Calculated properties

| Crystal | Symmetry | Case | observed | Functional | Remark | Result |
|---|---|---|---|---|---|---|
| CoNiAl2 | Pmma, No. 51 | +2% biaxial strain in the (010) plane | - | r2SCAN | - | theoretical band gap Eg 0.00 eV |
| FeSi2 | Cmce | -1% biaxial strain in the (010) plane | unstrained FeSi2 (β, Cmce): smallest direct gap 0.87 eV (77 K, optical measurements) | r2SCAN | - | theoretical minimum direct band gap 1.055 eV |
| FeMoS4Cl | P4/nmm, No. 129 | - | - | rVV10 | - | bulk modulus 25 GPa |
| Ag2NiCuAl6 | Amm2, No. 38 | - | - | HSE06 | doubtful: it includes the strain energy of another functional's geometry | enthalpy of formation -0.08 eV per atom |